{"formula": "BiAuTe2", "sg": "No. 156", "xc": "HSE06", "computed band gap E_g [eV]": 0.42}
{"formula": "La4B7C9", "sg": "Pmm2", "xc": "PBE", "computed band gap E_g [eV]": 0.00}